tetragonal BaTiO3(001) film (space group P4mm) between two short-circuited SrO-terminated SrRuO3(001) electrodes, 17 cation planes thick, ending in TiO2, at -3% biaxial strain, cubic perovskite SrRuO3 strained to fit the film, abrupt single-domain model
functional: PBEsol on r2SCAN+rVV10 geometries
remark: the same calculation in HSE06 missed its lab check; sensitive to spin; carriers spilled into the film in r2SCAN+rVV10, so barriers and fields reflect a pinned band edge, not the interface
electron barrier (interface that the polarization points away from): 1.09 eV
electron barrier (interface that the polarization points toward): -0.20 eV
hole barrier (interface that the polarization points away from): 0.77 eV
hole barrier (interface that the polarization points toward): 2.07 eV

wurtzite-type AlN(0001) capacitor with Ti-terminated TiN(111) electrodes at zero bias, 10 cation planes thick, rock-salt TiN strained to fit the film, abrupt single-domain model
functional: spin-polarized r2SCAN+rVV10 on geometries relaxed without spin
remark: the same calculation in HSE06 missed its lab check; sensitive to spin
electron barrier (interface that the polarization points away from): 2.30 eV
electron barrier (interface that the polarization points toward): 2.54 eV
hole barrier (interface that the polarization points away from): 2.64 eV
hole barrier (interface that the polarization points toward): 2.40 eV

a shorted capacitor of monoclinic (P21/c) ZrO2 (001) between Ru(0001) electrodes, 8 cation planes thick, clamped to the polar phase's lattice, twofold axis a along the polar phase's long axis, hcp Ru strained to fit the film, abrupt single-domain model
functional: TASK on r2SCAN+rVV10 geometries
remark: the same calculation in HSE06 missed its lab check; the electrode is strained by up to 5.5%
electron barrier (mean of both interfaces): 1.46 eV
hole barrier (mean of both interfaces): 3.50 eV

short-circuited W(110)/Hf0.5Zr0.5O2(001)/W(110) capacitor with a polar Pca2_1 film, 8 cation planes thick, ordered alloy, bcc W strained to fit the film, abrupt single-domain model, polarization counted from cubic fluorite, with 1 O removed for each outermost cation at its top interface, polarized toward the top interface
functional: r2SCAN+rVV10
remark: the same calculation in HSE06 missed its lab check
electron barrier (interface that the polarization points away from): 1.37 eV
electron barrier (interface that the polarization points toward): 0.48 eV
hole barrier (interface that the polarization points away from): 3.20 eV
hole barrier (interface that the polarization points toward): 4.10 eV

wurtzite-type GaN(0001) capacitor with Si-terminated CoSi2(111) electrodes at zero bias, 8 cation planes thick, fluorite-type CoSi2 strained to fit the film, abrupt single-domain model
functional: RPBE on r2SCAN+rVV10 geometries
remark: the same calculation in HSE06 missed its lab check; an electrode reconstructed; a band edge is near the Fermi level in r2SCAN+rVV10, so carriers may spill into the film; in GaN, electron barriers came out too high and hole barriers too low
electron barrier (interface that the polarization points away from): 0.09 eV
electron barrier (interface that the polarization points toward): 0.93 eV
hole barrier (interface that the polarization points away from): 1.91 eV
hole barrier (interface that the polarization points toward): 1.06 eV

tetragonal PbTiO3(001) film (space group P4mm) between two short-circuited RuO2-terminated SrRuO3(001) electrodes, 17 cation planes thick, ending in PbO, cubic perovskite SrRuO3 strained to fit the film, abrupt single-domain model, with Sr in place of all the outermost cations at its top interface, polarized toward the top interface
functional: RPBE on r2SCAN+rVV10 geometries
remark: the same calculation in HSE06 missed its lab check; carriers spilled into the film in r2SCAN+rVV10, so barriers and fields reflect a pinned band edge, not the interface
electron barrier (interface that the polarization points away from): 0.96 eV
electron barrier (interface that the polarization points toward): -0.31 eV
hole barrier (interface that the polarization points away from): 0.72 eV
hole barrier (interface that the polarization points toward): 1.99 eV

a shorted capacitor of polar (Pca21) Hf0.5Zr0.5O2 (001) between TiN(110) electrodes, 8 cation planes thick, ordered alloy, rock-salt TiN strained to fit the film, abrupt single-domain model, polarization counted from cubic fluorite
functional: LDA on r2SCAN+rVV10 geometries
remark: the same calculation in HSE06 missed its lab check
electron barrier (interface that the polarization points away from): 1.64 eV
electron barrier (interface that the polarization points toward): 0.58 eV
hole barrier (interface that the polarization points away from): 2.31 eV
hole barrier (interface that the polarization points toward): 3.37 eV

short-circuited Ru(0001)/Hf0.5Zr0.5O2(111)/Ru(0001) capacitor with a polar Pca2_1 film, 6 cation planes thick, ordered alloy, hcp Ru strained to fit the film, abrupt single-domain model, polarization counted from cubic fluorite, with 1/2 H added for each outermost cation at its top interface, polarized toward the top interface
functional: PBEsol on r2SCAN+rVV10 geometries
remark: the same calculation in HSE06 missed its lab check
electron barrier (interface that the polarization points away from): 1.57 eV
electron barrier (interface that the polarization points toward): 1.65 eV
hole barrier (interface that the polarization points away from): 2.47 eV
hole barrier (interface that the polarization points toward): 2.39 eV

shorted PbTiO3-based FeCAP (P4mm phase, (001) orientation) with Pt(001) electrodes, 17 cation planes thick, ending in PbO, fcc Pt strained to fit the film, abrupt single-domain model, with Ca in place of all the outermost cations at its top interface, polarized away from the top interface
functional: RPBE on r2SCAN+rVV10 geometries
remark: the same calculation in HSE06 missed its lab check
electron barrier (interface that the polarization points away from): 1.32 eV
electron barrier (interface that the polarization points toward): 0.85 eV
hole barrier (interface that the polarization points away from): 0.43 eV
hole barrier (interface that the polarization points toward): 0.90 eV

WZ AlN(0001) between Ti-terminated TiB2(0001) plates with no voltage across them, 8 cation planes thick, AlB2-type TiB2 strained to fit the film, abrupt single-domain model
functional: PBEsol with a finer k-mesh on r2SCAN+rVV10 geometries
remark: the same calculation in HSE06 missed its lab check
electron barrier (interface that the polarization points away from): 0.37 eV
electron barrier (interface that the polarization points toward): 2.25 eV
hole barrier (interface that the polarization points away from): 3.90 eV
hole barrier (interface that the polarization points toward): 2.02 eV

a shorted capacitor of polar (Pca21) Hf0.5Zr0.5O2 (001) between V(110) electrodes, 8 cation planes thick, ordered alloy, bcc V strained to fit the film, abrupt single-domain model, polarization counted from cubic fluorite
functional: HSE06 band edges on the r2SCAN+rVV10 line-up
remark: this method missed its lab check
electron barrier (interface that the polarization points away from): 1.51 eV
electron barrier (interface that the polarization points toward): 0.98 eV
hole barrier (interface that the polarization points away from): 4.26 eV
hole barrier (interface that the polarization points toward): 4.78 eV

tetragonal KNbO3(001) film (space group P4mm) between two short-circuited SrO-terminated SrIrO3(001) electrodes, 17 cation planes thick, ending in NbO2, cubic perovskite SrIrO3 strained to fit the film, abrupt single-domain model
functional: PBEsol on r2SCAN+rVV10 geometries
remark: the same calculation in HSE06 missed its lab check; sensitive to the k-mesh; carriers spilled into the film in r2SCAN+rVV10, so barriers and fields reflect a pinned band edge, not the interface
electron barrier (interface that the polarization points away from): -0.03 eV
electron barrier (interface that the polarization points toward): -0.50 eV
hole barrier (interface that the polarization points away from): 1.58 eV
hole barrier (interface that the polarization points toward): 2.04 eV

ferroelectric orthorhombic (Pca2_1) HfO2(001) sandwiched between short-circuited Si-terminated WSi2(001) electrodes, 8 cation planes thick, tetragonal WSi2 strained to fit the film, abrupt single-domain model, polarization counted from cubic fluorite
functional: TASK on r2SCAN+rVV10 geometries
remark: the same calculation in HSE06 missed its lab check
electron barrier (interface that the polarization points away from): 2.39 eV
electron barrier (interface that the polarization points toward): 3.15 eV
hole barrier (interface that the polarization points away from): 3.51 eV
hole barrier (interface that the polarization points toward): 2.75 eV

short-circuited Au(111)/wurtzite Al0.67Sc0.33N(0001)/Au(111) capacitor, 8 cation planes thick, ordered alloy with zigzag chains of the rarer cation, fcc Au strained to fit the film, abrupt single-domain model
functional: PBEsol in Quantum ESPRESSO on r2SCAN+rVV10 geometries
remark: the same calculation in HSE06 missed its lab check; an electrode reconstructed
electron barrier (interface that the polarization points away from): 1.80 eV
electron barrier (interface that the polarization points toward): 1.18 eV
hole barrier (interface that the polarization points away from): 0.80 eV
hole barrier (interface that the polarization points toward): 1.41 eV

a shorted capacitor of polar (Pca21) Hf0.5Zr0.5O2 (001) between Mo(110) electrodes, 8 cation planes thick, ordered alloy, bcc Mo strained to fit the film, abrupt single-domain model, polarization counted from cubic fluorite, with 1/2 H added for each outermost cation at its top interface, polarized toward the top interface
functional: RPBE on r2SCAN+rVV10 geometries
remark: the same calculation in HSE06 missed its lab check
electron barrier (interface that the polarization points away from): 1.51 eV
electron barrier (interface that the polarization points toward): 1.62 eV
hole barrier (interface that the polarization points away from): 2.64 eV
hole barrier (interface that the polarization points toward): 2.53 eV

ferroelectric Pca2_1 ZrO2(001) film sandwiched between Zr-terminated ZrN(111) electrodes under short-circuit conditions, 8 cation planes thick, rock-salt ZrN strained to fit the film, abrupt single-domain model, polarization counted from cubic fluorite
functional: TASK on r2SCAN+rVV10 geometries
remark: the same calculation in HSE06 missed its lab check; the electrode is strained by up to 6.2%; a band edge is near the Fermi level in r2SCAN+rVV10, so carriers may spill into the film
electron barrier (interface that the polarization points away from): 0.84 eV
electron barrier (interface that the polarization points toward): 0.22 eV
hole barrier (interface that the polarization points away from): 4.28 eV
hole barrier (interface that the polarization points toward): 4.90 eV

tetragonal PbTiO3(001) film (space group P4mm) between two short-circuited IrO2-terminated SrIrO3(001) electrodes, 17 cation planes thick, ending in PbO, cubic perovskite SrIrO3 strained to fit the film, abrupt single-domain model
functional: TASK on r2SCAN+rVV10 geometries
remark: the same calculation in HSE06 missed its lab check; a band edge is near the Fermi level in r2SCAN+rVV10, so carriers may spill into the film
electron barrier (interface that the polarization points away from): 1.55 eV
electron barrier (interface that the polarization points toward): 0.31 eV
hole barrier (interface that the polarization points away from): 0.96 eV
hole barrier (interface that the polarization points toward): 2.20 eV

ferroelectric Pca2_1 HfO2(111) film sandwiched between Mo-terminated MoN(0001) electrodes under short-circuit conditions, 6 cation planes thick, NiAs-type MoN strained to fit the film, abrupt single-domain model, polarization counted from cubic fluorite
functional: LDA on r2SCAN+rVV10 geometries
remark: the same calculation in HSE06 missed its lab check; the electrode is strained by up to 5.9%
electron barrier (interface that the polarization points away from): 1.36 eV
electron barrier (interface that the polarization points toward): 1.26 eV
hole barrier (interface that the polarization points away from): 2.92 eV
hole barrier (interface that the polarization points toward): 3.01 eV

wurtzite AlN(0001) capacitor with shorted VN(001) electrodes, 8 cation planes thick, rock-salt VN strained to fit the film, abrupt single-domain model
functional: r2SCAN+rVV10
remark: the same calculation in HSE06 missed its lab check; the electrode is strained by up to 7.3%; an electrode reconstructed; sensitive to spin
electron barrier (interface that the polarization points away from): 2.00 eV
electron barrier (interface that the polarization points toward): 2.11 eV
hole barrier (interface that the polarization points away from): 2.94 eV
hole barrier (interface that the polarization points toward): 2.82 eV

short-circuited Pt(110)/wurtzite Al0.67Sc0.33N(0001)/Pt(110) capacitor, 8 cation planes thick, ordered alloy with zigzag chains of the rarer cation, fcc Pt strained to fit the film, abrupt single-domain model
functional: RPBE on r2SCAN+rVV10 geometries
remark: the same calculation in HSE06 missed its lab check; the electrode is strained by up to 6.5%
electron barrier (interface that the polarization points away from): 1.75 eV
electron barrier (interface that the polarization points toward): 1.60 eV
hole barrier (interface that the polarization points away from): 1.12 eV
hole barrier (interface that the polarization points toward): 1.26 eV

wurtzite-type Al0.67Sc0.33N(0001) capacitor with Ti-terminated TiN(111) electrodes at zero bias, 8 cation planes thick, ordered alloy with zigzag chains of the rarer cation, rock-salt TiN strained to fit the film, abrupt single-domain model, with 1/3 N removed for each outermost cation at its top interface, polarized toward the top interface
functional: HSE06 band edges on the r2SCAN+rVV10 line-up
remark: this method missed its lab check; the electrode is strained by up to 5.6%
electron barrier (interface that the polarization points away from): 0.96 eV
electron barrier (interface that the polarization points toward): 0.94 eV
hole barrier (interface that the polarization points away from): 3.24 eV
hole barrier (interface that the polarization points toward): 3.25 eV

short-circuited Ta(001)/Hf0.5Zr0.5O2(001)/Ta(001) capacitor with the film in the ferroelectric Pca2_1 phase, 8 cation planes thick, ordered alloy, bcc Ta strained to fit the film, abrupt single-domain model, polarization counted from cubic fluorite
functional: LDA on r2SCAN+rVV10 geometries
remark: the same calculation in HSE06 missed its lab check
electron barrier (interface that the polarization points away from): 1.10 eV
electron barrier (interface that the polarization points toward): 0.80 eV
hole barrier (interface that the polarization points away from): 2.88 eV
hole barrier (interface that the polarization points toward): 3.18 eV

CoAl(001)/BaTiO3(001)/CoAl(001) capacitor (P4mm film, Co-terminated electrodes) under short-circuit boundary conditions, 16 cation planes thick, ending in TiO2 below and BaO above, CsCl-type CoAl strained to fit the film, abrupt single-domain model, polarized toward the top interface
functional: RPBE on r2SCAN+rVV10 geometries
remark: the same calculation in HSE06 missed its lab check; carriers spilled into the film in r2SCAN+rVV10, so barriers and fields reflect a pinned band edge, not the interface
electron barrier (interface that the polarization points away from): 0.42 eV
electron barrier (interface that the polarization points toward): -0.20 eV
hole barrier (interface that the polarization points away from): 1.47 eV
hole barrier (interface that the polarization points toward): 2.09 eV

short-circuited Ta(111)/wurtzite AlN(0001)/Ta(111) capacitor, 8 cation planes thick, bcc Ta strained to fit the film, abrupt single-domain model
functional: TASK on r2SCAN+rVV10 geometries
remark: the same calculation in HSE06 missed its lab check; an electrode reconstructed
electron barrier (interface that the polarization points away from): 3.26 eV
electron barrier (interface that the polarization points toward): 3.43 eV
hole barrier (interface that the polarization points away from): 2.75 eV
hole barrier (interface that the polarization points toward): 2.59 eV

short-circuited Rh(111)/wurtzite ZnO(0001)/Rh(111) capacitor, 8 cation planes thick, fcc Rh strained to fit the film, abrupt single-domain model
functional: PBEsol with a finer k-mesh on r2SCAN+rVV10 geometries
remark: the same calculation in HSE06 missed its lab check; carriers spilled into the film in r2SCAN+rVV10, so barriers and fields reflect a pinned band edge, not the interface
electron barrier (interface that the polarization points away from): -0.57 eV
electron barrier (interface that the polarization points toward): 0.06 eV
hole barrier (interface that the polarization points away from): 1.28 eV
hole barrier (interface that the polarization points toward): 0.64 eV

short-circuited VN(001)/KNbO3(001)/VN(001) heterostructure with KNbO3 in the tetragonal P4mm phase, 17 cation planes thick, ending in NbO2, rock-salt VN strained to fit the film, abrupt single-domain model
functional: PBEsol with a finer k-mesh on r2SCAN+rVV10 geometries
remark: the same calculation in HSE06 missed its lab check; sensitive to the k-mesh; carriers spilled into the film in r2SCAN+rVV10, so barriers and fields reflect a pinned band edge, not the interface
electron barrier (interface that the polarization points away from): -0.25 eV
electron barrier (interface that the polarization points toward): -0.29 eV
hole barrier (interface that the polarization points away from): 1.80 eV
hole barrier (interface that the polarization points toward): 1.84 eV

a shorted capacitor of tetragonal (P4mm) BaTiO3 (001) between Pd(001) electrodes, 17 cation planes thick, ending in TiO2, fcc Pd strained to fit the film, abrupt single-domain model
functional: PBEsol with a finer k-mesh on r2SCAN+rVV10 geometries
remark: the same calculation in HSE06 missed its lab check; carriers spilled into the film in r2SCAN+rVV10, so barriers and fields reflect a pinned band edge, not the interface
electron barrier (interface that the polarization points away from): 0.30 eV
electron barrier (interface that the polarization points toward): -0.18 eV
hole barrier (interface that the polarization points away from): 1.51 eV
hole barrier (interface that the polarization points toward): 1.99 eV

ferroelectric orthorhombic (Pca2_1) HfO2(001) sandwiched between short-circuited Si-terminated NiSi2(001) electrodes, 8 cation planes thick, fluorite-type NiSi2 strained to fit the film, abrupt single-domain model, polarization counted from cubic fluorite
functional: HSE06 band edges on the r2SCAN+rVV10 line-up
remark: this method missed its lab check; the electrode is strained by up to 6.7%; an electrode reconstructed
electron barrier (interface that the polarization points away from): 2.25 eV
electron barrier (interface that the polarization points toward): 1.96 eV
hole barrier (interface that the polarization points away from): 3.86 eV
hole barrier (interface that the polarization points toward): 4.15 eV

capacitor stack at 0 V (film: wurtzite GaN (0001), both electrodes: Ti (0001)), 8 cation planes thick, hcp Ti strained to fit the film, single domain
functional: spin-polarized r2SCAN+rVV10 on geometries relaxed without spin
remark: the same calculation in HSE06 missed its lab check; an electrode reconstructed; an interface reacted; carriers spilled into the film in r2SCAN+rVV10, so barriers and fields reflect a pinned band edge, not the interface; in GaN, electron barriers came out too high and hole barriers too low
electron barrier (interface that the polarization points away from): -0.01 eV
electron barrier (interface that the polarization points toward): 1.29 eV
hole barrier (interface that the polarization points away from): 2.30 eV
hole barrier (interface that the polarization points toward): 1.00 eV

a shorted capacitor of tetragonal (P4mm) PbTiO3 (001) between Ru-ended RuAl(001) electrodes, 17 cation planes thick, ending in TiO2, CsCl-type RuAl strained to fit the film, abrupt single-domain model
functional: RPBE on r2SCAN+rVV10 geometries
remark: the same calculation in HSE06 missed its lab check; the electrode is strained by up to 8.0%; carriers spilled into the film in r2SCAN+rVV10, so barriers and fields reflect a pinned band edge, not the interface
electron barrier (interface that the polarization points away from): 0.53 eV
electron barrier (interface that the polarization points toward): -0.28 eV
hole barrier (interface that the polarization points away from): 1.22 eV
hole barrier (interface that the polarization points toward): 2.02 eV

tetragonal KNbO3(001) film (space group P4mm) between two short-circuited NiO2-terminated LaNiO3(001) electrodes, 17 cation planes thick, ending in KO, cubic perovskite LaNiO3 strained to fit the film, abrupt single-domain model
functional: r2SCAN+rVV10
remark: the same calculation in HSE06 missed its lab check; sensitive to spin; carriers spilled into the film in r2SCAN+rVV10, so barriers and fields reflect a pinned band edge, not the interface
electron barrier (interface that the polarization points away from): 2.20 eV
electron barrier (interface that the polarization points toward): 1.41 eV
hole barrier (interface that the polarization points away from): -0.22 eV
hole barrier (interface that the polarization points toward): 0.57 eV

short-circuited Al(111)/wurtzite Al0.67Sc0.33N(0001)/Al(111) capacitor, 8 cation planes thick, ordered alloy with zigzag chains of the rarer cation, fcc Al strained to fit the film, abrupt single-domain model, with 1/3 H added for each outermost cation at its top interface, polarized toward the top interface
functional: PBEsol with a finer k-mesh on r2SCAN+rVV10 geometries
remark: the same calculation in HSE06 missed its lab check; an electrode reconstructed
electron barrier (interface that the polarization points away from): 0.61 eV
electron barrier (interface that the polarization points toward): 0.66 eV
hole barrier (interface that the polarization points away from): 2.18 eV
hole barrier (interface that the polarization points toward): 2.13 eV